Simulation summary

MoRhIr6 [P-6m2] / r²SCAN / absorption of a small sphere in water (400 to 700 nm) 7.8 μm²/μm³ / absorption of a small sphere in water (700 to 1350 nm) 3.0 μm²/μm³
Pd4LaCaSi4 [P4/mmm] / r²SCAN / absorption of a small sphere in water (400 to 700 nm) 30 μm²/μm³ / absorption of a small sphere in water (700 to 1350 nm) 5.2 μm²/μm³
La8IrZn2 [C2/m] / r²SCAN / absorption of a small sphere in water (400 to 700 nm) 17 μm²/μm³ / absorption of a small sphere in water (700 to 1350 nm) 3.7 μm²/μm³
Al4Ba2Ge3Si [P-4m2] / r²SCAN / absorption of a small sphere in water (400 to 700 nm) 11 μm²/μm³ / absorption of a small sphere in water (700 to 1350 nm) 5.2 μm²/μm³
Ga4Au3MgLa2 [P-4m2] / r²SCAN / absorption of a small sphere in water (400 to 700 nm) 19 μm²/μm³ / absorption of a small sphere in water (700 to 1350 nm) 6.8 μm²/μm³
Ga2RuLa [Pnma] / r²SCAN / absorption of a small sphere in water (400 to 700 nm) 11 μm²/μm³ / absorption of a small sphere in water (700 to 1350 nm) 3.8 μm²/μm³
AlMg16La2 [R3m] / r²SCAN / absorption of a small sphere in water (400 to 700 nm) 12 μm²/μm³ / absorption of a small sphere in water (700 to 1350 nm) 2.6 μm²/μm³
Ni3Sr2Ge2 [Pmma] / r²SCAN / absorption of a small sphere in water (400 to 700 nm) 26 μm²/μm³ / absorption of a small sphere in water (700 to 1350 nm) 5.7 μm²/μm³
Cu2MgSc [Fm-3m] / r²SCAN / absorption of a small sphere in water (400 to 700 nm) 30 μm²/μm³ / absorption of a small sphere in water (700 to 1350 nm) 3.8 μm²/μm³
TaMn2Si [Fm-3m] / r²SCAN / absorption of a small sphere in water (400 to 700 nm) 5.1 μm²/μm³ / absorption of a small sphere in water (700 to 1350 nm) 1.1 μm²/μm³
WDyC2 [Pnma] / r²SCAN / absorption of a small sphere in water (400 to 700 nm) 14 μm²/μm³ / absorption of a small sphere in water (700 to 1350 nm) 6.8 μm²/μm³
Pt3Ru4Ni2 [C2/m] / r²SCAN / absorption of a small sphere in water (400 to 700 nm) 6.5 μm²/μm³ / absorption of a small sphere in water (700 to 1350 nm) 1.5 μm²/μm³
TiVMoCo [P4mm] / r²SCAN / absorption of a small sphere in water (400 to 700 nm) 9.5 μm²/μm³ / absorption of a small sphere in water (700 to 1350 nm) 2.9 μm²/μm³
Pt2Y2Ca [P4/mbm] / r²SCAN / absorption of a small sphere in water (400 to 700 nm) 23 μm²/μm³ / absorption of a small sphere in water (700 to 1350 nm) 6.4 μm²/μm³
BiZnMg6 [Amm2] / r²SCAN / absorption of a small sphere in water (400 to 700 nm) 7.1 μm²/μm³ / absorption of a small sphere in water (700 to 1350 nm) 2.0 μm²/μm³
Y3LaSe4 [P6_3/mmc] / r²SCAN+rVV10 / absorption of a small sphere in water (400 to 700 nm) 45 μm²/μm³ / absorption of a small sphere in water (700 to 1350 nm) 7.2 μm²/μm³
Y8ZnSe4S3 [R-3m] / r²SCAN / absorption of a small sphere in water (400 to 700 nm) 36 μm²/μm³ / absorption of a small sphere in water (700 to 1350 nm) 10 μm²/μm³
Ga2SrGe2 [P-3m1] / r²SCAN / absorption of a small sphere in water (400 to 700 nm) 7.7 μm²/μm³ / absorption of a small sphere in water (700 to 1350 nm) 2.0 μm²/μm³
C15 Pt2Nd / r²SCAN / absorption of a small sphere in water (400 to 700 nm) 12 μm²/μm³ / absorption of a small sphere in water (700 to 1350 nm) 4.3 μm²/μm³
RhPd2S4 [Imma] / r²SCAN / absorption of a small sphere in water (400 to 700 nm) 16 μm²/μm³ / absorption of a small sphere in water (700 to 1350 nm) 5.3 μm²/μm³
Ca4YSe5 [I4/m] / r²SCAN+rVV10 / absorption of a small sphere in water (400 to 700 nm) 1.1 μm²/μm³ / absorption of a small sphere in water (700 to 1350 nm) 20 μm²/μm³
Pd5Ca2Si3 [Ibam] / r²SCAN / absorption of a small sphere in water (400 to 700 nm) 31 μm²/μm³ / absorption of a small sphere in water (700 to 1350 nm) 4.7 μm²/μm³
CuPd5Mg2 [Pbam] / r²SCAN / absorption of a small sphere in water (400 to 700 nm) 19 μm²/μm³ / absorption of a small sphere in water (700 to 1350 nm) 5.8 μm²/μm³
Ni2DyB2C [I4/mmm] / r²SCAN / absorption of a small sphere in water (400 to 700 nm) 17 μm²/μm³ / absorption of a small sphere in water (700 to 1350 nm) 7.0 μm²/μm³
LiYPd2P2 [P-3m1] / r²SCAN / absorption of a small sphere in water (400 to 700 nm) 24 μm²/μm³ / absorption of a small sphere in water (700 to 1350 nm) 11 μm²/μm³
W3RhB3 [Cmcm] / r²SCAN / absorption of a small sphere in water (400 to 700 nm) 12 μm²/μm³ / absorption of a small sphere in water (700 to 1350 nm) 3.6 μm²/μm³
HfNiPtAl [F-43m] / r²SCAN / absorption of a small sphere in water (400 to 700 nm) 16 μm²/μm³ / absorption of a small sphere in water (700 to 1350 nm) 9.8 μm²/μm³
Al3Cu2NiHf2Y [Amm2] / r²SCAN / absorption of a small sphere in water (400 to 700 nm) 15 μm²/μm³ / absorption of a small sphere in water (700 to 1350 nm) 6.0 μm²/μm³
AuNi4Nb [F-43m] / r²SCAN / absorption of a small sphere in water (400 to 700 nm) 12 μm²/μm³ / absorption of a small sphere in water (700 to 1350 nm) 3.1 μm²/μm³
IrSc3 [Immm] / r²SCAN / absorption of a small sphere in water (400 to 700 nm) 18 μm²/μm³ / absorption of a small sphere in water (700 to 1350 nm) 6.8 μm²/μm³
Pd2Te [I4/mmm] / r²SCAN / absorption of a small sphere in water (400 to 700 nm) 21 μm²/μm³ / absorption of a small sphere in water (700 to 1350 nm) 7.3 μm²/μm³
GaIr5Sc6 [Immm] / r²SCAN / absorption of a small sphere in water (400 to 700 nm) 22 μm²/μm³ / absorption of a small sphere in water (700 to 1350 nm) 3.8 μm²/μm³